Computed values

## L12 Cu3Au (space group #221), (110) top surface, current along [001], single crystal with fully diffuse surfaces
r²SCAN + a Boltzmann size-effect model results
remark: not checked against measurements; its bulk resistivity comes from a calculation that missed its lab check
square-wire resistivity at 295 K (5 nm wide): 20.2 μΩ cm
square-wire resistivity at 295 K (10 nm wide): 11.7 μΩ cm
square-wire resistivity at 295 K (20 nm wide): 7.39 μΩ cm

## Ru2Al3 (space group #139), (110) top surface, current along [1-10], single crystal with fully diffuse surfaces
r²SCAN + a Boltzmann size-effect model results
remark: not checked against measurements; its bulk resistivity comes from a calculation that missed its lab check
square-wire resistivity at 295 K (5 nm wide): 35.6 μΩ cm
square-wire resistivity at 295 K (10 nm wide): 21.0 μΩ cm
square-wire resistivity at 295 K (20 nm wide): 13.6 μΩ cm

## Ni2Si (space group Pnma), (101) top surface, current in that plane and perpendicular to [010], single crystal with fully diffuse surfaces
r²SCAN + a Boltzmann size-effect model results
remark: not checked against measurements; its bulk resistivity comes from a calculation that missed its lab check
square-wire resistivity at 295 K (5 nm wide): 44.5 μΩ cm
square-wire resistivity at 295 K (10 nm wide): 31.6 μΩ cm
square-wire resistivity at 295 K (20 nm wide): 25.2 μΩ cm

## Cu3Ti-type Cu3Sn, (101) top surface, current in that plane and perpendicular to [010], single crystal with fully diffuse surfaces, with the a axis shorter than b
r²SCAN + a Boltzmann size-effect model results
remark: not checked against measurements; its bulk resistivity comes from a calculation that missed its lab check
square-wire resistivity at 295 K (5 nm wide): 28.4 μΩ cm
square-wire resistivity at 295 K (10 nm wide): 17.1 μΩ cm
square-wire resistivity at 295 K (20 nm wide): 11.5 μΩ cm

## Pd5AgP (space group #123), (100) top surface, current along [010], single crystal with fully diffuse surfaces
r²SCAN + a Boltzmann size-effect model results
remark: not checked against measurements; its bulk resistivity comes from a calculation that missed its lab check
square-wire resistivity at 295 K (5 nm wide): 32.9 μΩ cm
square-wire resistivity at 295 K (10 nm wide): 20.8 μΩ cm
square-wire resistivity at 295 K (20 nm wide): 14.6 μΩ cm

## TaB (space group #63), (110) top surface, current in that plane and perpendicular to [001], single crystal with fully diffuse surfaces
r²SCAN + a Boltzmann size-effect model results
remark: not checked against measurements; its bulk resistivity comes from a calculation that missed its lab check
square-wire resistivity at 295 K (5 nm wide): 35.2 μΩ cm
square-wire resistivity at 295 K (10 nm wide): 21.9 μΩ cm
square-wire resistivity at 295 K (20 nm wide): 15.1 μΩ cm

## ZrAu3 (space group #59), (111) top surface, current in that plane and perpendicular to [10-1], single crystal with fully diffuse surfaces, with the a axis shorter than b
r²SCAN + a Boltzmann size-effect model results
remark: not checked against measurements; its bulk resistivity comes from a calculation that missed its lab check
square-wire resistivity at 295 K (5 nm wide): 45.6 μΩ cm
square-wire resistivity at 295 K (10 nm wide): 34.5 μΩ cm
square-wire resistivity at 295 K (20 nm wide): 29.1 μΩ cm

## CaNiN (space group #131), (001) top surface, current in that plane and perpendicular to [100], single crystal with fully diffuse surfaces
r²SCAN + a Boltzmann size-effect model results
remark: not checked against measurements; its bulk resistivity comes from a calculation that missed its lab check
square-wire resistivity at 295 K (5 nm wide): 6.79 μΩ cm
square-wire resistivity at 295 K (10 nm wide): 4.77 μΩ cm
square-wire resistivity at 295 K (20 nm wide): 3.72 μΩ cm